At the r2SCAN level, Ti2RhPd in No. 123 shows a mean spins with what they induce (Ti) of 0.57 μB.
At the r2SCAN+U level, NaNi(SO4)2 in P-3 shows a mean spins with what they induce (Ni) of 1 μB.
At the r2SCAN+rVV10 level, Rb2KPdO2 in Pnnm shows a mean spins with what they induce (Pd) of 1 μB.
According to r2SCAN, ZrCl in P-3m1 has a mean spins with what they induce (Zr) of 0.14 μB.
According to r2SCAN+U+rVV10, MnGe2F6 in No. 15 has a mean spins with what they induce (Mn) of 5 μB.
At the r2SCAN+U level, Fr2MnF6 in No. 225 shows a mean spins with what they induce (Mn) of 3 μB.
According to r2SCAN, Y2ZrZn3 in No. 164 has a mean spins with what they induce (Zr) of 1.28 μB.
At the r2SCAN+U+rVV10 level, AgFeBrCl3 in P1 shows a mean spins with what they induce (Fe) of 5 μB.
At the r2SCAN+U level, CuMg2WO6 in P1 shows a mean spins with what they induce (Cu) of 1 μB.
At the r2SCAN level, AgZnF4 in No. 14 shows a mean spins with what they induce (Ag) of 1 μB.
According to r2SCAN+U, CdNiGa4O8 in No. 160 has a mean spins with what they induce (Ni) of 2 μB.
At the r2SCAN+U level, NiMnO2F2 in No. 13 shows a mean spins with what they induce (Ni) of 2 μB and a mean spins with what they induce (Mn) of 3 μB.
According to r2SCAN, Sr2Cu2CoAlO7 in No. 46 has a mean spins with what they induce (Cu) of 0.73 μB and a mean spins with what they induce (Co) of 3.84 μB.
According to r2SCAN+rVV10, Ni(C2H8N2)(C2O4) in No. 12 has a mean spins with what they induce (Ni) of 2 μB.
At the r2SCAN+U level, CaEuAuBi in F-43m shows a mean spins with what they induce (Eu) of 6.98 μB.
According to r2SCAN+U, ZnNiFeF6 in P42nm has a mean spins with what they induce (Ni) of 2 μB and a mean spins with what they induce (Fe) of 4 μB.
According to r2SCAN+U, MnZrSnO6 in No. 102 has a mean spins with what they induce (Mn) of 3 μB.
At the r2SCAN level, HgNiO in No. 65 shows a mean spins with what they induce (Ni) of 1.3 μB.
At the r2SCAN level, K3OsO4(OH)2 in No. 11 shows a mean spins with what they induce (Os) of 1 μB.
At the r2SCAN level, Na2Sc2TcO6 in No. 12 shows a mean spins with what they induce (Tc) of 3 μB.
According to r2SCAN+U+rVV10, Tl2WBr4Cl2 in No. 12 has a mean spins with what they induce (W) of 2 μB.
According to r2SCAN, MnGe2 in C2/m has a mean spins with what they induce (Mn) of 2.6 μB.
At the r2SCAN level, Y2Cr2Ge2C in No. 12 shows a mean spins with what they induce (Cr) of 2.33 μB.
According to r2SCAN+U, NaFeV2O7 in C2 has a mean spins with what they induce (Fe) of 5 μB.